a Pca2_1 Hf<sub>0.5</sub>Zr<sub>0.5</sub>O<sub>2</sub>(111) ferroelectric capacitor with Rh(111) electrodes under short-circuit boundary conditions (6 cation planes thick, ordered alloy, fcc Rh strained to fit the film, abrupt single-domain model, polarization counted from cubic fluorite, with 1/2 O removed for each outermost cation at its top interface, polarized away from the top interface, planes counted from the interface that the polarization points away from) was studied in r²SCAN+rVV10 (remark: not checked against measurements), where its mean net Bader charge on the cations of cation layer 1 equals 2.44 e, its mean net Bader charge on the cations of cation layer 2 equals 2.67 e, its mean net Bader charge on the cations of cation layer 3 equals 2.67 e, its mean net Bader charge on the cations of cation layer 4 equals 2.67 e, its mean net Bader charge on the cations of cation layer 5 equals 2.67 e and its mean net Bader charge on the cations of cation layer 6 equals 2.53 e.
Within r²SCAN+rVV10, a zero-bias junction of w-Al<sub>0.67</sub>Sc<sub>0.33</sub>N(0001) with Ti-terminated TiN(111) on both sides (8 cation planes thick, ordered alloy with zigzag chains of the rarer cation, rock-salt TiN strained to fit the film, abrupt single-domain model, with Nb in place of the metal of the electrode's first plane at its top interface, polarized away from the top interface, planes counted from the interface that the polarization points away from) (remark: not checked against measurements; the electrode is strained by up to 5.6%) is found to have a mean net Bader charge on the cations of cation layer 1 of 2.16 e, a mean net Bader charge on the cations of cation layer 2 of 2.23 e, a mean net Bader charge on the cations of cation layer 3 of 2.23 e, a mean net Bader charge on the cations of cation layer 4 of 2.22 e, a mean net Bader charge on the cations of cation layer 5 of 2.23 e and a mean net Bader charge on the cations of cation layer 6 of 2.23 e.
Within r²SCAN+rVV10, ferroelectric t-KNbO<sub>3</sub>(001) (P4mm) between (001)-oriented silver plates with no voltage across them (17 cation planes thick, ending in NbO2, fcc Ag strained to fit the film, started as one domain, polarity named as it started, planes counted from the interface that the polarization points away from) (remark: not checked against measurements; the film split into two opposed domains, so its polarization and field are only means) is found to have a mean net Bader charge on the cations of cation layer 1 of 2.68 e, a mean net Bader charge on the cations of cation layer 2 of 0.83 e, a mean net Bader charge on the cations of cation layer 3 of 2.80 e, a mean net Bader charge on the cations of cation layer 4 of 0.83 e, a mean net Bader charge on the cations of cation layer 5 of 2.82 e and a mean net Bader charge on the cations of cation layer 6 of 0.83 e.
a polar Pca2_1 Hf<sub>0.5</sub>Zr<sub>0.5</sub>O<sub>2</sub>(001) slab between the Ti faces of two TiN(111) electrodes shorted together (8 cation planes thick, ordered alloy, rock-salt TiN strained to fit the film, abrupt single-domain model, polarization counted from cubic fluorite, with Pt in place of the metal of the electrode's first plane at its top interface, polarized away from the top interface, planes counted from the interface that the polarization points away from) was studied in r²SCAN+rVV10 (remark: not checked against measurements; an electrode reconstructed; the film became distorted at an interface), where its mean net Bader charge on the cations of cation layer 1 equals 2.60 e, its mean net Bader charge on the cations of cation layer 2 equals 2.67 e, its mean net Bader charge on the cations of cation layer 3 equals 2.67 e, its mean net Bader charge on the cations of cation layer 4 equals 2.67 e, its mean net Bader charge on the cations of cation layer 5 equals 2.67 e and its mean net Bader charge on the cations of cation layer 6 equals 2.65 e.
Within r²SCAN+rVV10, a polar Pca2_1 Hf<sub>0.5</sub>Zr<sub>0.5</sub>O<sub>2</sub>(001) slab between the Ta faces of two TaN(111) electrodes shorted together (8 cation planes thick, ordered alloy, rock-salt TaN strained to fit the film, abrupt single-domain model, polarization counted from cubic fluorite, with 1/2 H added for each outermost cation at its top interface, polarized away from the top interface, planes counted from the interface that the polarization points away from) (remark: not checked against measurements) is found to have a mean net Bader charge on the cations of cation layer 1 of 2.41 e, a mean net Bader charge on the cations of cation layer 2 of 2.66 e, a mean net Bader charge on the cations of cation layer 3 of 2.67 e, a mean net Bader charge on the cations of cation layer 4 of 2.67 e, a mean net Bader charge on the cations of cation layer 5 of 2.67 e and a mean net Bader charge on the cations of cation layer 6 of 2.67 e.
Within r²SCAN+rVV10, a polar Pca2_1 HfO<sub>2</sub>(001) slab between the Ti faces of two TiN(111) electrodes shorted together (8 cation planes thick, rock-salt TiN strained to fit the film, abrupt single-domain model, polarization counted from cubic fluorite, with 1/2 O added and 1/2 H added for each outermost cation at its top interface, polarized toward the top interface, planes counted from the interface that the polarization points away from) (remark: not checked against measurements) is found to have a mean net Bader charge on the cations of cation layer 1 of 2.18 e, a mean net Bader charge on the cations of cation layer 2 of 2.65 e, a mean net Bader charge on the cations of cation layer 3 of 2.65 e, a mean net Bader charge on the cations of cation layer 4 of 2.66 e, a mean net Bader charge on the cations of cation layer 5 of 2.66 e and a mean net Bader charge on the cations of cation layer 6 of 2.65 e.
a shorted capacitor of tetragonal (P4mm) PbZr0.5Ti0.5O3 (001) between Ni(001) electrodes (16 cation planes thick, ending in (Zr,Ti)O2 below and PbO above, ordered alloy, fcc Ni strained to fit the film, single domain, polarized toward the top interface, planes counted from the interface that the polarization points away from) was studied in r²SCAN+rVV10 (remark: not checked against measurements), where its mean net Bader charge on the cations of cation layer 1 equals 2.37 e, its mean net Bader charge on the cations of cation layer 2 equals 1.41 e, its mean net Bader charge on the cations of cation layer 3 equals 2.46 e, its mean net Bader charge on the cations of cation layer 4 equals 1.40 e, its mean net Bader charge on the cations of cation layer 5 equals 2.46 e and its mean net Bader charge on the cations of cation layer 6 equals 1.40 e.
a w-Al<sub>0.86</sub>Sc<sub>0.14</sub>N(0001) capacitor (Rh(111) electrodes, shorted, V = 0) (t = 8 cation layers, ordered zigzag chains of minority cations, fcc Rh strained to film, monodomain, abrupt interfaces, layers numbered along +P) was studied in r²SCAN+rVV10 (remark: not checked against measurements), where its mean net Bader charge on the cations of cation layer 1 equals 2.31 e, its mean net Bader charge on the cations of cation layer 2 equals 2.32 e, its mean net Bader charge on the cations of cation layer 3 equals 2.32 e, its mean net Bader charge on the cations of cation layer 4 equals 2.32 e, its mean net Bader charge on the cations of cation layer 5 equals 2.32 e and its mean net Bader charge on the cations of cation layer 6 equals 2.32 e.